Simulation summary

At the HSE06 level, the (001) surface of Rb2PdH2 in I4/mmm (12.7 Å film) (remark: doubtful) shows a conduction band minimum below the vacuum level of 0.51 eV.

According to HSE06, Ag₂GeHgS₂Se₂(110) in No. 42 (slab thickness = 8.6 Å) has a conduction band minimum below the vacuum level of 4.89 eV.

According to HSE06, the (100) surface of paramontroseite VO2 in Pnma (9.3 Å film) (remark: doubtful) has a conduction band minimum below the vacuum level of 6.70 eV.

According to PBEsol+D3, the (11-20) surface of InAlSb2 in R3m (4.5 Å film) has a conduction band minimum below the vacuum level of 3.59 eV.

At the PBEsol level, a (110) slab of InCu₃O₂ (indium copper oxide) in No. 64 (slab thickness = 9.2 Å) shows a conduction band minimum below the vacuum level of 4.18 eV.

At the LDA level, the (110) surface of RbInPo in Cmcm (8.9 Å film) shows a conduction band minimum below the vacuum level of 3.56 eV.

At the MS1 level, CSi₃Sn₂(010) in No. 8 (slab thickness = 3.8 Å) shows a conduction band minimum below the vacuum level of 4.02 eV.

According to PBEsol, a (100)-oriented film of B₂Ba₂CdO₆ (ca. 8 Å thick, outermost barium exchanged for lead) has a conduction band minimum below the vacuum level of 2.97 eV.

At the LDA level, Br₆CsSbSr(11-20) in No. 149 (slab thickness = 3.8 Å) (remark: doubtful: the cells may differ in a second way, such as a distortion that only some of them made, so their differences needn't come from the stated change) shows a conduction band minimum below the vacuum level of 4.18 eV.

At the rSCAN level, a (11-20) slab of CaBe₂P₂ (calcium beryllium phosphide) in No. 164 (slab thickness = 9.3 Å) shows a conduction band minimum below the vacuum level of 2.82 eV.

According to r2SCAN, a (100) slab of CsMgBi intermetallic in No. 129 (slab thickness = 10.0 Å) has a conduction band minimum below the vacuum level of 2.22 eV.

At the BLYP+D3 level, a 2D form of AlPS₄ (aluminium thiophosphate) in No. 12 (N = 3 layers) shows a conduction band minimum below the vacuum level of 3.39 eV.

At the HSE06 level, Ag₂BGaS₄(100) in No. 82 (slab thickness = 5.5 Å) shows a conduction band minimum below the vacuum level of 3.33 eV.

According to HSE06, a (101) slab of SrBe₂N₂ (strontium beryllium nitride) in No. 140 (slab thickness = 8.9 Å) has a conduction band minimum below the vacuum level of 1.65 eV.

At the rSCAN level, a (010) slab of CsS₃ (cesium sulfide) in No. 2 (slab thickness = 9.1 Å) shows a conduction band minimum below the vacuum level of 2.32 eV.

According to HISS, a (100) slab of CsCdAs (cesium cadmium arsenide) in No. 129 (slab thickness = 6.9 Å) has a conduction band minimum below the vacuum level of 2.43 eV.

At the HSE06 level, Al₂As₂InSb(100) in No. 119 (slab thickness = 10.6 Å) shows a conduction band minimum below the vacuum level of 4.12 eV.

According to r2SCAN+rVV10, a (010) slab of Pb₃SnS₄ (lead tin sulfide) in No. 11 (slab thickness = 6.2 Å) has a conduction band minimum below the vacuum level of 3.79 eV.

According to PBEsol, the (010) surface of AuGaS2 in Cc (8.4 Å film) has a conduction band minimum below the vacuum level of 4.22 eV.

According to r2SCAN, Hg₃S₂Se(010) in No. 36 (slab thickness = 3.6 Å) has a conduction band minimum below the vacuum level of 4.42 eV.

According to PBEsol, AtBaH(100) in No. 129 (slab thickness = 7.1 Å) has a conduction band minimum below the vacuum level of 1.74 eV.

At the HSE06 level, ordered Sn₀.₈Ge₀.₂Te(11-20) in No. 166 (slab thickness = 4.4 Å) shows a conduction band minimum below the vacuum level of 3.64 eV.

According to PBEsol+D3, ordered Mg₀.₅Zn₀.₅S(11-20) in No. 156 (slab thickness = 9.7 Å) has a conduction band minimum below the vacuum level of 3.41 eV.

According to LDA, the (110) surface of Al2CO in I-42d (4.7 Å film) has a conduction band minimum below the vacuum level of 4.58 eV.

At the sX-LDA level, the (11-20) surface of Rb2KRhCl6 in P-3m1 (10.5 Å film) shows a conduction band minimum below the vacuum level of 3.84 eV.

At the rev-vdW-DF2 level, a (110) slab of Sr₂PtH₆ (strontium platinum hydride) in No. 64 (slab thickness = 5.1 Å) shows a conduction band minimum below the vacuum level of 2.25 eV.

At the rVV10 level, a 2D form of Cu₂SnCl₆ (copper tin chloride) in No. 148 (1-layer) shows a conduction band minimum below the vacuum level of 5.76 eV.

According to r2SCAN, the (100) surface of Na2CrO4 in I-42m (13.8 Å film) has a conduction band minimum below the vacuum level of 3.92 eV.

According to HISS, a sheet of WSe2 has a conduction band minimum below the vacuum level of 3.42 eV.

According to HISS+SOC, a (100) slab of LaCoN₃ (lanthanum cobalt nitride) in No. 2 (slab thickness = 16.2 Å) has a conduction band minimum below the vacuum level of 1.65 eV.

According to r2SCAN+D4, a (11-20) slab of BeHgS₂ (beryllium mercury sulfide) in No. 160 (slab thickness = 7.5 Å) has a conduction band minimum below the vacuum level of 4.14 eV.

According to PBEsol, a (100) slab of Rb₂AgNbS₄ (rubidium silver niobium sulfide) in No. 70 (slab thickness = 5.8 Å) has a conduction band minimum below the vacuum level of 3.72 eV.